{"formula": "LiNbTe2", "sg": "P63/mmc", "case": "vanadium dopant on a Nb site, 1-in-8 replacement", "xc": "r2SCAN+D3(BJ)-ATM", "substitution energy E_sub [eV]": 0.83}
{"formula": "Hf3S8Ti", "sg": "P2", "case": "Lu dopant on a Hf site (site 2 of 3), 1-in-6 replacement", "xc": "MS0", "remark": "doubtful: it includes the strain energy of another functional's geometry", "substitution energy E_sub [eV]": 0.33}
{"formula": "Ge9Si5", "sg": "Cm", "case": "Sn dopant on a Si site (site 2 of 5), 1-in-15 replacement", "xc": "PET-OMat-S (machine-learned potential)", "substitution energy E_sub [eV]": 0.27}
{"formula": "CoIr2Nb", "sg": "P4/mmm", "case": "Fe dopant on a Co site, 1-in-8 replacement", "xc": "DFT-HSE06", "remark": "doubtful: it includes the strain energy of another functional's geometry", "substitution energy E_sub [eV]": 0.81}
{"formula": "V2MoIr", "sg": "Fm-3m", "case": "Zr substituting for V, 1 in 16", "xc": "r2SCAN+SOC", "substitution energy E_sub [eV]": 0.30}
{"formula": "CdSe2Te2Zn3", "sg": "Amm2", "case": "As dopant on a Te site (next to 2 Cd and 2 Zn), 1-in-8 replacement", "xc": "r2SCAN+D3(BJ)", "remark": "doubtful: it includes the strain energy of another functional's geometry", "substitution energy E_sub [eV]": 1.24}
{"formula": "Au4In7Bi", "sg": "P-43m", "case": "Sn substituting for Bi, 1 in 4", "xc": "BEEF-vdW", "remark": "doubtful", "substitution energy E_sub [eV]": -0.16}
{"formula": "Al2B3N6Sc", "sg": "Cm", "case": "Zn dopant on an Al site (site 2 of 2), 1-in-6 replacement", "xc": "DFT-r2SCAN", "substitution energy E_sub [eV]": 3.93}
{"formula": "VRh", "sg": "P4/mmm", "case": "Ni substituting for Rh, 1 in 16", "xc": "DFT-PBEsol", "substitution energy E_sub [eV]": 0.35}
{"formula": "BeCu2SiTe4", "sg": "I-42m", "case": "Sb substituting for Te, 1 in 16", "xc": "DFT-PBEsol", "remark": "doubtful", "substitution energy E_sub [eV]": 0.63}
{"formula": "orthorhombic S2Si", "case": "Ge dopant on a S site, 1-in-24 replacement", "xc": "r2SCAN+D3(BJ)-ATM", "substitution energy E_sub [eV]": 3.03}
{"formula": "AgF6NaTl2", "sg": "R3", "case": "Br dopant on a F site (2-fold site), 1-in-18 replacement", "xc": "OFR2", "remark": "doubtful: it includes the strain energy of another functional's geometry", "substitution energy E_sub [eV]": 1.44}
{"formula": "Al6Cu7", "sg": "R-3m", "case": "Co dopant on a Cu site (12-fold site), 1-in-28 replacement", "xc": "PET-OMat-S (machine-learned potential)", "substitution energy E_sub [eV]": -0.30}
{"formula": "KLaNaNbO5", "sg": "P4/nmm", "case": "Ta dopant on a Nb site, 1-in-4 replacement", "xc": "DFT-HSE06", "substitution energy E_sub [eV]": -0.54}
{"formula": "Sn3Ge3Si2", "sg": "Pm", "case": "In substituting for Sn (next to 1 Ge, 1 Si and 2 Sn), 1 in 12", "xc": "r2SCAN+SOC", "remark": "doubtful: it includes the strain energy of another functional's geometry", "substitution energy E_sub [eV]": 0.06}
{"formula": "Co2FeMn2Ni7", "sg": "P4mm", "case": "Li dopant on a Mn site (next to 12 Ni), 1-in-8 replacement", "xc": "MACE-MPA-0 (machine-learned potential)", "substitution energy E_sub [eV]": 0.58}
{"formula": "OsRuP4", "sg": "P2/m", "case": "Mn substituting for Ru, 1 in 8", "xc": "rMS-RPBEl", "remark": "doubtful: it includes the strain energy of another functional's geometry", "substitution energy E_sub [eV]": 0.74}
{"formula": "Br3CuK2", "sg": "Pnma", "case": "Se dopant on a Br site (site 1 of 3), 1-in-24 replacement", "xc": "SevenNet-0 (machine-learned potential)", "substitution energy E_sub [eV]": 1.64}
{"formula": "GaAl5As3Sb3", "sg": "Pmm2", "case": "Se substituting for Sb (site 1 of 3), 1 in 6", "xc": "TM", "remark": "doubtful: it includes the strain energy of another functional's geometry", "substitution energy E_sub [eV]": -0.24}
{"formula": "B5N3P2", "sg": "Imm2", "case": "C dopant on a N site (site 2 of 2), 1-in-21 replacement", "xc": "MS1", "remark": "doubtful: it includes the strain energy of another functional's geometry", "substitution energy E_sub [eV]": 1.32}
{"formula": "CdHg3MgTe5", "sg": "Cm", "case": "As dopant on a Te site (next to 3 Cd and 1 Hg), 1-in-15 replacement", "xc": "DFT-HSE06", "substitution energy E_sub [eV]": 1.67}
{"formula": "As4Hf2Ni2Pd2V", "sg": "Pm", "case": "Zn dopant on a Pd site (10-fold site), 1-in-6 replacement", "xc": "DFT-r2SCAN", "substitution energy E_sub [eV]": 1.07}
{"formula": "InK3P2", "sg": "C2/c", "case": "S dopant on a P site, 1-in-8 replacement", "xc": "DFT-HSE06", "substitution energy E_sub [eV]": -0.61}
{"formula": "Mg2Sc6C", "sg": "Fm-3m", "case": "N substituting for C, 1 in 4", "xc": "DFT-r2SCAN", "substitution energy E_sub [eV]": -2.14}
{"formula": "TaW3", "sg": "P4/mmm", "case": "Zr dopant on a Ta site, 1-in-8 replacement", "xc": "r2SCAN+SOC", "remark": "doubtful: it includes the strain energy of another functional's geometry", "substitution energy E_sub [eV]": 0.93}
{"formula": "NbVMo2B4", "sg": "Amm2", "case": "Ga substituting for B (site 1 of 3), 1 in 12", "xc": "DFT-r2SCAN", "remark": "doubtful: two programs disagree under PBEsol", "substitution energy E_sub [eV]": 2.94}
{"formula": "Zr3In2Al", "sg": "P4/mmm", "case": "Tl substituting for Al, 1 in 4", "xc": "DFT (LDA)", "remark": "doubtful: it includes the strain energy of another functional's geometry", "substitution energy E_sub [eV]": 0.69}
{"formula": "Sc5Si2Bi", "sg": "Fmmm", "case": "Sb substituting for Si, 1 in 8", "xc": "DFT-r2SCAN", "substitution energy E_sub [eV]": -0.13}
{"formula": "In5PdZr", "sg": "P4/mmm", "case": "Pt dopant on a Pd site, 1-in-4 replacement", "xc": "DFT (LDA)", "remark": "doubtful: it includes the strain energy of another functional's geometry", "substitution energy E_sub [eV]": -0.04}
{"formula": "Ca2GeSnTe4", "sg": "P2/m", "case": "Ga dopant on a Sn site, 1-in-4 replacement", "xc": "r2SCAN+rVV10", "substitution energy E_sub [eV]": 0.62}
{"formula": "Mn4RhTa", "sg": "F-43m", "case": "Cr dopant on a Mn site, 1-in-16 replacement", "xc": "DFT (LDA)", "remark": "doubtful: it includes the strain energy of another functional's geometry", "substitution energy E_sub [eV]": 0.17}
{"formula": "C3N2NbTi4", "sg": "R-3m", "case": "vanadium dopant on a Ti site (site 1 of 2), 1-in-16 replacement", "xc": "PET-OMat-S (machine-learned potential)", "substitution energy E_sub [eV]": 1.25}